According to HSE06, TaReSi4 (F222, #22) has a net moment of 0.00 μB per atom. At the r²SCAN level, chalcopyrite InGaSb2 shows a net moment of 0.00 μB per atom. According to r²SCAN, rutile-type CoO2 has a net moment of 0.33 μB per atom. According to r²SCAN, HfIr3H (R3m, #160) has a net moment of 0.00 μB per atom. According to r2SCAN+U, HgV2O6 (Pbcn, #60) has a net moment of 0.00 μB per atom. According to r²SCAN, BaScO3 (Pm-3m, #221) has a net moment of 0.20 μB per atom. According to r²SCAN, NaSrVSiO6 (F-43m, #216) has a net moment of 0.00 μB per atom. At the r²SCAN level, BeTaTe (Cmcm, #63) shows a net moment of 0.00 μB per atom. At the HSEsol level, Rb2I3O8(IO3) (P63) shows a net moment of 0.00 μB per atom. At the r2SCAN+rVV10 level, Ti3Ta (Fm-3m, #225) shows a net moment of 0.35 μB per atom. At the r2SCAN+rVV10 level, BiScTe3 (Pnma) shows a net moment of 0.00 μB per atom. At the r²SCAN level, Y3N2 (Pnma, #62) shows a net moment of 0.00 μB per atom. At the r2SCAN+rVV10 level, HfTa2Sb (P42/mmc, #131) shows a net moment of 0.00 μB per atom. According to r2SCAN+rVV10, RbKGa2O4 (Pbca) has a net moment of 0.00 μB per atom. At the r²SCAN level, La5Ir3 (P4/ncc, #130) shows a net moment of 0.00 μB per atom. At the r²SCAN level, Tl2AgAl3Si3O12 (Cc, #9) shows a net moment of 0.00 μB per atom. At the r²SCAN level, Pa3Ru2RhSn3 (P-62m, #189) shows a net moment of 0.13 μB per atom. At the HSE06+D3 level, SrCdSeS (R3m, #160) shows a net moment of 0.00 μB per atom. At the r2SCAN+rVV10 level, PtGeS (Pmn21, #31) shows a net moment of 0.00 μB per atom. At the r²SCAN level, CuInSe2 (P-4m2) shows a net moment of 0.00 μB per atom. According to r2SCAN+rVV10, Sc4C3 (I-43d, #220) has a net moment of 0.00 μB per atom. According to r2SCAN+U, BeAlTiO4 (Pnma) (remark: the magnetic order is undecided) has a net moment of 0.14 μB per atom. At the r²SCAN level, RaAu2SiS4 (I222, #23) shows a net moment of 0.00 μB per atom. At the r²SCAN level, Li5Ni4GaTi2O12 (C2, #5) shows a net moment of 0.17 μB per atom.